{"formula": "Al(acac) adsorbed on Al-terminated Ni2Al3(10-11)", "case": "acac: acetylacetonate", "xc": "rev-vdW-DF2", "shortest bond from adsorbate Al to surface Al [Å]": 2.83, "shortest bond from adsorbate O to surface Al [Å]": 1.87, "shortest bond from adsorbate C to surface Al [Å]": 2.14, "longest C-C bond length within the adsorbate [Å]": 1.52, "longest Al-O bond length within the adsorbate [Å]": 1.94, "longest C-O bond length within the adsorbate [Å]": 1.49}
{"formula": "surface-bound Al(CH2CHCH2)Cl on aluminum-terminated NiAl(100)", "xc": "rev-vdW-DF2", "shortest bond from adsorbate Al to surface Al [Å]": 2.70, "shortest bond from adsorbate C to surface Al [Å]": 2.03, "C-C bond length within the adsorbate [Å]": 1.55, "Al-C bond length within the adsorbate [Å]": 2.39, "Al-Cl bond length within the adsorbate [Å]": 2.15}
{"formula": "Al(N(CH3)2)3Cl on D023-ZrAl3(110), Al-terminated", "xc": "rev-vdW-DF2", "shortest bond from adsorbate Al to surface Al [Å]": 3.04, "shortest bond from adsorbate N to surface Al [Å]": 2.03, "longest Al-N bond length within the adsorbate [Å]": 2.05, "longest C-N bond length within the adsorbate [Å]": 1.50, "Al-Cl bond length within the adsorbate [Å]": 2.20}